Simulation summary

| crystal | symmetry | method | result |
|---|---|---|---|
| Er2 O6 S1 | I-42m | r²SCAN | volume 12 Å³ per atom |
| Pb2HgF6 | P-62c | r²SCAN+rVV10 | formation energy per atom -2.3 eV atom⁻¹ |